First-principles data

Task: estimate the PBEsol result for a slab model of the (11-20) surface of Cd1 O2 Zn1 (about 8 Å thick (on the ordered crystal's own axes), with Hg for the outermost Cd).
Answer: ionization potential 6.13 eV

Q: What does r2SCAN give for a (11-20)-oriented surface of trigonal Al1 Ga1 N1 P1 (P3m1) (5.2 Å film)?
A: The ionization potential is 5.58 eV.

Q: What does TPSS give for a (100)-oriented surface of orthorhombic C1 Li2 Sr2 Te1 (Pmn2_1) (8.2 Å film)?
A: The ionization potential is 2.33 eV.

Q: What does SCAN give for a free-standing 2D crystal of rhombohedral Ga2 S1 Te1 (R3m) (2 layers) (remark: doubtful)?
A: The ionization potential is 5.72 eV.

Q: What does r2SCAN give for a (10-10)-oriented surface of trigonal Al1 Ga3 In2 N6 (P31m) (4.9 Å film)?
A: The ionization potential is 5.30 eV.

Task: estimate the PBE0@PBE result for a (11-20)-oriented surface of trigonal Mg1 O2 Zn1 (P3m1) (4.9 Å film).
Answer: ionization potential 7.55 eV

Q: What does LDA give for a free-standing 2D crystal of Ga1 In1 S2?
A: The ionization potential is 6.44 eV.

Q: What does optB88-vdW give for a (11-20)-oriented surface of rhombohedral Pb1 Se2 Sn1 (R-3m) (4.3 Å film)?
A: The ionization potential is 4.84 eV.